Computed values

DFT (PBEsol) run on ordered La₂Se₁.₅S₁.₅ [Pmc2₁] finished: energy of formation = -2.14 eV per atom